{"formula": "FePt2Ni", "sg": "P4/mmm", "case": "Cd_Ni, 25% Cd substitution", "xc": "HSEsol", "average DOS within approximately ±0.4 eV of the Fermi level [states/eV per atom]": 0.315, "spin polarization P close to the Fermi level [%]": -40.31, "total magnetization of the cell [μ_B]": 20.75, "largest single-site spin moment (m_max) [μ_B]": 3.720}
{"formula": "Pt2Sn3", "sg": "P63/mmc", "case": "V substituting for Sn (6-fold site), 16.7% V", "xc": "PBEsol", "average DOS within approximately ±0.4 eV of the Fermi level [states/eV per atom]": 0.558, "spin polarization P close to the Fermi level [%]": 21.47, "total magnetization of the cell [μ_B]": 1.172, "largest single-site spin moment (m_max) [μ_B]": 1.497}
{"formula": "MnC2O6", "sg": "R-3", "case": "sheet, 1 layer", "xc": "HSE06", "magnetic moment [Bohr magnetons per atom]": 0.33}
{"formula": "NbCuTe2", "sg": "P21/m", "case": "(010) surface, 7.5 Å film", "xc": "r²SCAN+SOC", "electron affinity [eV]": 4.20}
{"formula": "Cu2ZrTe3", "sg": "C2/m", "xc": "vdW-DF-C09", "average DOS within approximately ±0.4 eV of the Fermi level [states/eV per atom]": 0.125}
{"formula": "In6N5As", "sg": "Cm", "xc": "optB88-vdW", "theoretical E_LUMO − E_HOMO [eV]": 0.000}
{"formula": "Rb2AgAuH6", "sg": "I4/mmm", "xc": "PBEsol", "CBM effective mass [mₑ]": 0.37}
{"formula": "β-iron disilicide", "case": "Ir_Fe (site 1 of 2), 1 out of 8", "xc": "MACE-MPA-0 (machine-learned potential)", "substitutional energy [eV]": -0.17}
{"formula": "La6Rh2CoPt", "sg": "R3", "case": "H_i (q = 0), supercell of 30 atoms", "xc": "HSE06", "average DOS within approximately ±0.4 eV of the Fermi level [states/eV per atom]": 0.549}
{"formula": "MoPd6Al", "sg": "P4/mmm", "case": "W substituting for Mo, 1 in 4", "xc": "PBEsol", "substitutional energy [eV]": -0.03}
{"formula": "ordered ZnS0.25Te0.75", "sg": "P3m1", "case": "Bi_Te (site 2 of 3), 1 out of 12", "xc": "DD-r²SCANH", "theoretical E_LUMO − E_HOMO [eV]": 0.000}
{"formula": "CoCu", "sg": "R-3m", "case": "(10-11) face, film thickness 8.5 Å", "xc": "PBEsol", "surface energy [J/m2]": 2.33}
{"formula": "K6O2Se", "sg": "P-31m", "case": "(11-20) face, film thickness 3.4 Å", "xc": "PBEsol", "surface energy [J/m2]": 0.24}
{"formula": "Cd2STe", "sg": "Pmn21", "case": "neutral Cd vacancy (next to 3 S and 1 Te), 32-atom cell, from the pure elements", "xc": "PBEsol", "formation energy E_f [eV]": 2.96}
{"formula": "Cr2MoVO6", "sg": "R3", "case": "Bi_Cr (site 2 of 2), 1 out of 8", "xc": "PBEsol", "substitutional energy [eV]": 4.49}
{"formula": "Mg4Ag5Zn", "sg": "P4/mmm", "case": "(110) surface, 6.9 Å film", "xc": "PBEsol", "theoretical electronic band gap [eV]": 0.00}